- single Nb atom adsorbed on clean WC(0001) with W as the outermost layer: r2SCAN+rVV10 d_min(adatom–W) at the saddle point of the lowest-energy hopping path 2.53 angstrom, height above the topmost atom of the clean surface at the saddle point of the lowest-barrier hop 2.03 angstrom, Bader charge at the saddle point for the most favorable hop 0.33 e, abs(μ_spin) on the adatom (Hirshfeld, easiest-hop saddle) 0.84 Bohr magnetons
- a single Ag adatom on W(211): DFT-PBEsol nearest W neighbor distance at the minimum-energy binding site 2.69 angstrom, height above the topmost atom of the clean surface at the most stable adsorption site 1.46 angstrom, Bader charge at the most stable site -0.29 e, size of the adatom's Hirshfeld spin moment at its lowest-energy binding site 0.00 Bohr magnetons